[RPBE ΔSCF on r²SCAN+rVV10 geometries] uncovered (110) face of molybdenum, surface Mo atom (bonded to 10 Mo, and to 2 C and Mo of the adsorbate; 0.2 Å above the adsorbate-free surface's top heavy atom; one of 3 alike) beside intact adsorbed Mo(C6H6)2, surface concentration Γ = 0.89 nm⁻² (remark: its lab check passed, but had no case like this; partly dissociated, with a bond stretched by over 18%): core-level Mo 3d5/2 binding energy (from the Fermi level, calibrated to one measured line) = 227.97 eV, core-level Mo 3d5/2 binding-energy shift (relative to the substrate's own line) = 0.08 eV